r2SCAN molecular dynamics run on F- and NH-containing amorphous Si3N4 after atomic rearrangement, one impact of a neutral 25 eV H atom, at normal incidence onto a 0 K slab, aimed 0.1 Å from the highest Si, flight line 0.69 Å from F (0.6 Å above the top) and 0.10 Å from Si (0.8 Å below the top), depth below the top host atom, heights above it negative (remark: one trajectory, not a mean; a learned potential made the glass) finished: projectile depth after 0.1 fs = -3.41 Å, projectile depth after 1 fs = -2.78 Å, projectile depth after 2 fs = -2.15 Å, projectile depth after 2.9 fs = -1.52 Å, projectile depth after 3.9 fs = -0.89 Å, projectile depth after 4.9 fs = -0.30 Å
r2SCAN molecular dynamics run on reconstructed variant of F-bearing amorphous SiO2, one impact of a neutral 25 eV Ar atom, at normal incidence onto a 0 K slab, aimed 0.1 Å from the highest Si, flight line 0.89 Å from F (0.8 Å above the top) and 0.10 Å from Si (0.4 Å below the top), depth below the top host atom, heights above it negative (remark: one trajectory, not a mean; a learned potential made the glass) finished: projectile depth after 1.2 fs = -3.96 Å, projectile depth after 7.1 fs = -3.31 Å, projectile depth after 13.1 fs = -2.67 Å, projectile depth after 19.5 fs = -2.03 Å, projectile depth after 21 fs = -1.91 Å, projectile depth after 28.3 fs = -1.42 Å
r2SCAN molecular dynamics run on bare amorphous InGaZnO4, one impact of a neutral 5 eV H atom, incident along the normal, aimed at a point 0.1 Å from the highest In atom, on a line that passes 1.69 Å from O at the top and 0.10 Å from In 1.2 Å below the top, slab at 0 K, depths below the host's highest atom, negative above it (remark: one trajectory, not a mean; a learned potential made the glass) finished: projectile depth after 12.4 fs = -0.84 Å, projectile depth after 14.5 fs = -1.46 Å, projectile depth after 16.6 fs = -2.08 Å